r²SCAN run on interstitial H at the Σ9 (221)[1-10] symmetric tilt grain boundary in diamond-cubic Si, charge -1, one solute atom per 1.33 nm² (remark: not checked against measurements; no finite-size charge correction; its zero is rough, as the thin grains aren't like the bulk) finished: minimum segregation energy over all sites, relative to an interstitial site in bulk Si (negative if bound) = -0.26 eV